Calculations on CF3C(O)CC(CF3)O adsorbed on Rh(111) with rev-vdW-DF2 (remark: this method missed its lab check) yield a formation energy relative to H2O(g), CH4(g), HF(g) and H2(g) of 9.01 eV.
With r²SCAN + T-matrix and Boltzmann transport, we obtain for an As interstitial defect (As_i) in c-BN (defect charge +3, carrier-phonon scattering not included) (remark: this method missed its lab check on dopants that give free carriers; the defect's scattering is probably a little low) a defect concentration giving Δκ_L/κ_L,0 = −10% at 300 K of 1.5e+18 per cm³ and a defect concentration giving Δκ_L/κ_L,0 = −50% at 300 K of 2.5e+19 per cm³.
Calculations on an ordered monolayer of the phosphonic acid C12H11O3P (R-PO(OH)2 → RPO3H* + ½ H2, R = biphenyl-4-yl) on clean Cu(111) single-crystal surface with rev-vdW-DF2 (remark: this kind of calculation missed its lab check) yield a surface coverage that minimizes the energy per molecule (out of 3.64, 4.55 and 5.21) of 3.64 molecules/nm².
Calculations on the reaction CH2OH* → CH2* + OH* on Al-terminated θ-CuAl2(001) with rev-vdW-DF2 yield a r(C···O) of the scissile bond in the transition structure of 2.16 angstrom, a rigid-slab imaginary frequency at the first-order saddle point, given as a positive number of 276 cm^-1, a Bader charge on the adsorbate in the transition state (net) of -1.29 e and a ΔZPE‡ (forward) of -0.11 eV.